Computed values

hybrid DFT (HSE06) predicts that interstitial H near the interface of SiO2 on the polar faces of 4H-SiC (4.6 Å into the 4H-SiC from interface 1, the Si face, (0001), of 4H-SiC against SiO2, bonded to 1 C + 1 Si at charge +1, bonded to 3 Si at charge -1) (remark: one site in one model; its depth differs with its charge; this method missed its lab check) has a defect level (+1/-1) above E_V of 4H-SiC of 1.76 eV, an energy of the 4H-SiC CBM above the +1/-1 transition level of 1.37 eV, a (+1/-1) charge transition level above the VBM of amorphous SiO2 of 3.87 eV and a thermodynamic transition level (+1/-1), energy below the conduction band minimum of amorphous SiO2 of 3.60 eV.